Calculated properties

- amorphous InGaZnO$_{4}$ surface with an OH density of 6.9 nm⁻², reaction O-H* + Hf(NMe2)4 → O-Hf(NMe2)3* + HNMe2 (Hf(NMe2)4 = tetrakis(dimethylamido)hafnium) at a full inhibitor layer of butanethiol (bound by BuSH + OH* → C4H9S* + H2O; 5.2 per nm²), 1.16 nm² slab cell, gas phase at 10 Pa: transition-state theory on HSE06-D3(BJ)//r2SCAN+rVV10 (remark: not checked against measurements; from a constrained structure, not a true saddle; one patch of a glass that a learned potential made; the final products' energy is unknown; the slab has a lower form; with estimated vibrations) log10 of the site-normalised net rate (s⁻¹) at 150 °C, parallel reactions not considered -61.1, log10 of the site-normalised net rate (s⁻¹) at 250 °C, parallel reactions not considered -50.5, log10 of the site-normalised net rate (s⁻¹) at 350 °C, parallel reactions not considered -43.3
- amorphous SiO$_{2}$ surface with an OH density of 4.1 nm⁻², reaction O-H* + MoOCl4 → O-MoOCl3* + HCl at a full inhibitor layer of ethanol (bound by EtOH + OH* → C2H5O* + H2O; 3.4 per nm²), less one molecule per cell,, 1.45 nm² slab cell, gas phase at 10 Pa: transition-state theory on HSE06-D3(BJ)//r2SCAN+rVV10 (remark: not checked against measurements; an unconfirmed saddle; one patch of a glass that a learned potential made; the separated products may be too high; the slab has a lower form; with estimated vibrations) log10 of the site-normalised net rate (s⁻¹) at 250 °C, parallel reactions not considered 1.0, log10 of the site-normalised net rate (s⁻¹) at 400 °C, parallel reactions not considered 0.5, log10 of the site-normalised net rate (s⁻¹) at 550 °C, parallel reactions not considered 0.2
- amorphous TiO$_{2}$ surface with an OH density of 4.1 nm⁻², reaction [C6H6N]* + MoCl5 → Cl* + [C6H6N]MoCl4 at a full inhibitor layer of aniline (bound by aniline + OH* → C6H6N* + H2O; 2.7 per nm²), 1.46 nm² slab cell, gas phase at 10 Pa: transition-state theory on HSE06-D3(BJ)//r2SCAN+rVV10 (remark: not checked against measurements; from a constrained structure, not a true saddle; in the adsorbed product the ligand only bridges to the surface; its electronic state is in doubt; one patch of a glass that a learned potential made; the products lie above the transition state; with estimated vibrations) log10 of the site-normalised net rate (s⁻¹) at 250 °C, parallel reactions not considered 4.1, log10 of the site-normalised net rate (s⁻¹) at 400 °C, parallel reactions not considered 4.1, log10 of the site-normalised net rate (s⁻¹) at 550 °C, parallel reactions not considered 4.0
- clean NiSi(010) facet (space group No. 62 in the Pnma setting, shortest lattice vector b), reaction HfCl4 → HfCl3* + Cl* at a full inhibitor layer of aniline (bound by aniline → C6H6N* + H*; 2.7 per nm²), less one molecule per cell,, 1.13 nm² slab cell, gas phase at 10 Pa: transition-state theory on rev-vdW-DF2//r2SCAN+rVV10 (remark: not checked against measurements; other bonds change too; the product can fall back, so it assumes a further step that takes 1 s; the slab has a lower form; with estimated vibrations) log10 of the site-normalised net rate (s⁻¹) at 150 °C, parallel reactions not considered -3.6, log10 of the site-normalised net rate (s⁻¹) at 250 °C, parallel reactions not considered -5.3, log10 of the site-normalised net rate (s⁻¹) at 350 °C, parallel reactions not considered -6.6
- amorphous Ta$_{2}$O$_{5}$ surface with an OH density of 4.7 nm⁻², reaction O-H* + Ru(tmm)(CO)3 → O-Ru(CO)3(tmm·H)* (Ru(tmm)(CO)3 = tricarbonyl(trimethylenemethane)ruthenium), 1.27 nm² slab cell, gas phase at 10 Pa: transition-state theory on optB88-vdW//r2SCAN+rVV10 (remark: r2SCAN+rVV10 missed its lab check on sticking probabilities; a lower path may exist; one patch of a glass that a learned potential made; the product can fall back, so it assumes a further step that takes 1 s; the slab has a lower form) log10 of the site-normalised net rate (s⁻¹) at 150 °C, parallel reactions not considered -2.9, log10 of the site-normalised net rate (s⁻¹) at 250 °C, parallel reactions not considered -5.1, log10 of the site-normalised net rate (s⁻¹) at 350 °C, parallel reactions not considered -6.5, log10 of the site-normalised net rate (s⁻¹) at 450 °C, parallel reactions not considered -7.6
- Cu$_{2}$O(100) model of the Cu native oxide, with 5.6 bridging OH sites per nm², reaction C4H9S* + H2O → BuSH + OH* at a full inhibitor layer of butanethiol (bound by BuSH + OH* → C4H9S* + H2O; 5.6 per nm²), 1.43 nm² slab cell, gas phase at 10 Pa: transition-state theory on optB88-vdW//r2SCAN+rVV10 (remark: r2SCAN+rVV10 missed its lab check on layers' densities and losses) log10 of the site-normalised net rate (s⁻¹) at 150 °C, parallel reactions not considered -21.2, log10 of the site-normalised net rate (s⁻¹) at 250 °C, parallel reactions not considered -16.9, log10 of the site-normalised net rate (s⁻¹) at 350 °C, parallel reactions not considered -14.0, log10 of the site-normalised net rate (s⁻¹) at 450 °C, parallel reactions not considered -11.9
- amorphous Al$_{2}$O$_{3}$ surface with an OH density of 7.2 nm⁻², reaction Ru(tmm)(CO)3 → Ru(tmm)(CO)2* + CO (Ru(tmm)(CO)3 = tricarbonyl(trimethylenemethane)ruthenium) at a full inhibitor layer of bis(dimethylamino)dimethylsilane (bound by SiMe2(NMe2)2 + H* → SiC4H12N* + C2H7N; 1.8 per nm²), less one molecule per cell,, 1.11 nm² slab cell, gas phase at 10 Pa: transition-state theory on HSE06-D3(BJ)//r2SCAN+rVV10 (remark: not checked against measurements; an unconfirmed saddle; one patch of a glass that a learned potential made; the slab has a lower form; with estimated vibrations) log10 of the site-normalised net rate (s⁻¹) at 150 °C, parallel reactions not considered -10.9, log10 of the site-normalised net rate (s⁻¹) at 250 °C, parallel reactions not considered -8.9, log10 of the site-normalised net rate (s⁻¹) at 350 °C, parallel reactions not considered -7.5
- amorphous Si$_{3}$N$_{4}$ surface with 4.3 NH$_{2}$ nm⁻² and 4.3 NH nm⁻², reaction BuSH → SBu* + H* (by S-H scission, opening one of the surface's Si-N bonds; BuSH = butanethiol), 1.16 nm² slab cell, gas phase at 10 Pa: transition-state theory on HSE06-D3(BJ)//r2SCAN+rVV10 (remark: r2SCAN+rVV10 missed its lab check on sticking probabilities; its edge-sharing tetrahedra may be unusually reactive; one patch of a glass that a learned potential made; the product can fall back, so it assumes a further step that takes 1 s; the slab has a lower form; with estimated vibrations) log10 of the site-normalised net rate (s⁻¹) at 150 °C, parallel reactions not considered -5.9, log10 of the site-normalised net rate (s⁻¹) at 250 °C, parallel reactions not considered -7.5, log10 of the site-normalised net rate (s⁻¹) at 350 °C, parallel reactions not considered -8.6, log10 of the site-normalised net rate (s⁻¹) at 450 °C, parallel reactions not considered -9.3
- amorphous HfO$_{2}$ surface with an OH density of 6.7 nm⁻², reaction O-H* + Hf(NMe2)4 → O-Hf(NMe2)3* + HNMe2 (Hf(NMe2)4 = tetrakis(dimethylamido)hafnium) at a full inhibitor layer of trimethoxy(phenyl)silane (bound by SiPh(OMe)3 + H* → SiC8H11O2* + CH4O; 2.5 per nm²), 1.19 nm² slab cell, gas phase at 10 Pa: transition-state theory on rev-vdW-DF2//r2SCAN+rVV10 (remark: not checked against measurements; from a constrained structure, not a true saddle; one patch of a glass that a learned potential made; the final products' energy is unknown; with estimated vibrations) log10 of the site-normalised net rate (s⁻¹) at 150 °C, parallel reactions not considered -52.7, log10 of the site-normalised net rate (s⁻¹) at 250 °C, parallel reactions not considered -43.7, log10 of the site-normalised net rate (s⁻¹) at 350 °C, parallel reactions not considered -37.5
- bare Cu(111), reaction HfCp(NMe2)3 → C11H22HfN3* + H* (by C-H scission; HfCp(NMe2)3 = (cyclopentadienyl)tris(dimethylamido)hafnium) at a full inhibitor layer of hexafluoroacetylacetone (enol) (bound by Hhfac → C5HO2F6* + ½ H2; 2.7 per nm²), 1.48 nm² cell, gas at 10 Pa: transition-state theory on optB88-vdW//r2SCAN+rVV10 (remark: not checked against measurements; a product has no bond to the surface, and might desorb; an unconfirmed saddle; assumes that the H is carried off; the inhibitors move aside, over an unknown barrier; with estimated vibrations) log10 of the site-normalised net rate (s⁻¹) at 150 °C, parallel reactions not considered -7.6, log10 of the site-normalised net rate (s⁻¹) at 250 °C, parallel reactions not considered -6.7, log10 of the site-normalised net rate (s⁻¹) at 350 °C, parallel reactions not considered -6.0
- Mo(110) (clean surface), reaction Mo(cht)(CO)3 → Mo(cht)(CO)2* + CO* (Mo(cht)(CO)3 = tricarbonyl(cycloheptatriene)molybdenum) at a full inhibitor layer of 3-hexyne (bound by hexyne → C6H9* + ½ H2; 3.3 per nm²), 1.54 nm² slab cell, gas phase at 10 Pa: transition-state theory on optB88-vdW//r2SCAN+rVV10 (remark: not checked against measurements; a spectator ligand has slipped on or left its metal; an unconfirmed saddle; with estimated vibrations) log10 of the site-normalised net rate (s⁻¹) at 150 °C, parallel reactions not considered -22.4, log10 of the site-normalised net rate (s⁻¹) at 250 °C, parallel reactions not considered -18.9, log10 of the site-normalised net rate (s⁻¹) at 350 °C, parallel reactions not considered -16.6
- Co(0001) (clean surface), reaction Ru(tmm)(CO)3 → C7H5O3Ru* + H* (by C-H scission; Ru(tmm)(CO)3 = tricarbonyl(trimethylenemethane)ruthenium) at a full inhibitor layer of (dimethylamino)trimethylsilane (bound by SiMe3(NMe2) → SiC5H14N* + ½ H2; 2.0 per nm²), 1.47 nm² slab cell, gas phase at 10 Pa: transition-state theory on rev-vdW-DF2//r2SCAN+rVV10 (remark: not checked against measurements; from a constrained structure, not a true saddle; the inhibitors move aside, over an unknown barrier; the top may be a constrained point on the way into the layer; with estimated vibrations) log10 of the site-normalised net rate (s⁻¹) at 150 °C, parallel reactions not considered -4.4, log10 of the site-normalised net rate (s⁻¹) at 250 °C, parallel reactions not considered -3.8, log10 of the site-normalised net rate (s⁻¹) at 350 °C, parallel reactions not considered -3.5